compound & case & theory & remark & result \\
\hline
amorphous In-Ga-Zn oxide (In:Ga:Zn = 2:1:3) & Zn atom (bonded to 4 O; 3.03 Å from the defect) at interstitial H (charge -1; as H on metal; nearest metals Zn at 1.7 Å, In at 1.8 Å, Zn at 2.7 Å, Zn at 2.8 Å and Zn at 3.0 Å) & r2SCAN & such values missed their lab check; a learned potential made the glass; usually not the lowest form at this charge; includes a lasting rearrangement of the glass; the sign means little, as η is near 1 & ⁶⁷Zn quadrupole coupling C_Q (eQV_zz/h) 16.9 MHz; quadrupole asymmetry parameter η 0.91 \\
a-GaZnO (Ga:Zn = 1:2) & Zn atom (bonded to 4 O; 3.03 Å from the defect) at interstitial H (charge -1; as H on metal; nearest metals Zn at 1.6 Å, Zn at 1.7 Å, Ga at 2.7 Å, Zn at 3.0 Å and Ga at 3.5 Å) & r2SCAN & such values missed their lab check; a learned potential made the glass; usually not the lowest form at this charge; includes a lasting rearrangement of the glass & ⁶⁷Zn quadrupole coupling C_Q (eQV_zz/h) -22.1 MHz; quadrupole asymmetry parameter η 0.41 \\
amorphous oxide with a metal composition of In:Ga:Zn = 5:1:6 & Zn atom (bonded to 4 O at 1.88 to 2.03 Å), undefected host, quenched structure no. 6 & r2SCAN with semicore states & such values missed their lab check; a learned potential made the glass & ⁶⁷Zn quadrupole coupling C_Q (eQV_zz/h) -22.8 MHz \\
a-InZnO (In:Zn = 1:3) & Zn atom (bonded to 4 O at 1.92 to 2.01 Å), undefected host, quenched structure no. 7 & LAK on r2SCAN geometries & such values missed their lab check; a learned potential made the glass & ⁶⁷Zn quadrupole coupling C_Q (eQV_zz/h) 14.7 MHz \\